## aqueous [Cr(C2H7NO)(H2O)5]³⁺ ion, octahedral, quartet, ligand bound by 1 alcohol O, protonated at amine N; ligand, in any protonation state: ethanolamine
ωB97M-V/SMD//B3LYP-D4 with no outer waters results
Wiberg bond order from Cr to the ligand's alcohol O: 0.71
lowest Wiberg bond order from Cr to water: 0.26
highest Wiberg bond order from Cr to water: 0.33